Simulation summary

| Crystal | Symmetry | Functional | Misfit strain for the best symmetry-preserving match to AlN(0001) [%] | Area of the smallest interface cell matching the AlN(0001) substrate to within 2% [Å²] | Misfit strain for the best simple lattice match to AlN(0001) [%] |
|---|---|---|---|---|---|
| TiP-type hafnium phosphide | #194 | r²SCAN | 2.1 | 109 | 15.2 |